Calculated properties

r2SCAN gives ThU3Al8 [R3m] a volumetric mass density of 7.97 g/cc, an energy relative to competing phases of 7 meV per atom, an atomization energy per atom of 4.59 eV atom⁻¹ and a D(E_F) of 0.67 per eV per atom. r2SCAN predicts that TiNbPt8 [#164] has a ΔH_f of -0.66 eV atom⁻¹. PBE gives the (111) surface of Th3Ga4 [P-4m2] a work function Φ of 3.72 eV. LDA predicts that ⅔ H + ⅓ SH on Si(111) at −2.3% strain (remark: counted from the hydrogen-terminated face) has a change in surface stress (Δf) of 0.161 N/m. r2SCAN+rVV10 gives the (01-12) facet of delafossite silver cobaltite [#166] (without spin polarization) an ionization potential of 4.81 eV. r2SCAN+rVV10 gives Y5IrPt2Sb2 [#63] a magnetic moment per atom of 0.00 μ_B/atom. r2SCAN predicts that W [Im-3m] has a volumetric mass density of 19.19 g/cc, an energy relative to competing phases of -1 meV per atom, an atomization energy per atom of 7.97 eV atom⁻¹ and a D(E_F) of 0.38 per eV per atom. As measured, it has a density of 19.26 g/cm³ (polycrystal, drawn wire, annealed at 1525-2500 C) and a cohesive energy of 8.8 eV per atom (sublimation energy). r2SCAN gives PtAgH [#186] a ΔH_f of 0.00 eV atom⁻¹. r2SCAN predicts that CaNdNi2 [#156] has a volumetric mass density of 5.05 g/cc, an energy relative to competing phases of 4 meV per atom and a D(E_F) of 0.50 per eV per atom. r2SCAN gives barium zinc oxysulfide (BaZnOS) [#186] a magnetic moment per atom of 0.00 μ_B/atom. r2SCAN gives the (01-15) facet of eta-Hf3N2 [#166] a work function Φ of 3.27 eV. r2SCAN+rVV10 gives the (0 1 0) facet of Cs2SnO2 [#14] a surface energy of 0.18 J m-2.